Simulation summary

Within r2SCAN+rVV10, tetragonal Zr2FeNiSb2 (I-42d, #122) is found to have a net magnetic moment μ of 0.00 Bohr magnetons per atom. tetragonal CaSm2Gd5N8 (I4/mmm, #139) was studied in DFT (r2SCAN) (remark: 4f moments left out), where its net magnetic moment μ equals 2.12 Bohr magnetons per atom. Within r2SCAN+rVV10, tetragonal ordered Mg0.5Hg0.5Te (P-4m2, #115) is found to have a net magnetic moment μ of 0.00 Bohr magnetons per atom. Within r2SCAN+rVV10, monoclinic Cs2BeSiTe4 (C2, #5) is found to have a net magnetic moment μ of 0.00 Bohr magnetons per atom. Within hybrid DFT (HSE06), tetragonal Lu2PaNpO8 (I-4m2, #119) (remark: the magnetic order is undecided) is found to have a net magnetic moment μ of 0.17 Bohr magnetons per atom. cubic GeSi8 (F-43m, #216) was studied in hybrid DFT (HSE06), where its net magnetic moment μ equals 0.00 Bohr magnetons per atom. Within DFT (r2SCAN), cubic YNi4In (F-43m, #216) is found to have a net magnetic moment μ of 0.00 Bohr magnetons per atom. monoclinic Cu17S8 (P2, #3) was studied in r2SCAN+rVV10, where its net magnetic moment μ equals 0.00 Bohr magnetons per atom. Within r2SCAN+rVV10, monoclinic TlTiS4 (P2_1/c, #14) is found to have a net magnetic moment μ of 0.00 Bohr magnetons per atom. monoclinic Co2IrGe3As3 (Pc, #7) was studied in DFT (r2SCAN) (remark: the magnetic order is undecided), where its net magnetic moment μ equals 0.00 Bohr magnetons per atom. rhombohedral Nb5S8F2 (R3m, #160) was studied in r2SCAN+rVV10, where its net magnetic moment μ equals 0.00 Bohr magnetons per atom. Within DFT (r2SCAN), triclinic V2Mo2O7 (P-1, #2) is found to have a net magnetic moment μ of 0.36 Bohr magnetons per atom. Within DFT (r2SCAN), Pt2Nb7N6 (R3m) is found to have a net magnetic moment μ of 0.00 Bohr magnetons per atom. Within DFT (r2SCAN), orthorhombic CaCo3 (Cmcm, #63) (remark: the magnetic order is undecided) is found to have a net magnetic moment μ of 0.00 Bohr magnetons per atom. orthorhombic CsAgTe (Pmma, #51) was studied in r2SCAN+rVV10, where its net magnetic moment μ equals 0.00 Bohr magnetons per atom. rhombohedral Bi2SF4 (R-3m, #166) was studied in r2SCAN+rVV10, where its net magnetic moment μ equals 0.00 Bohr magnetons per atom.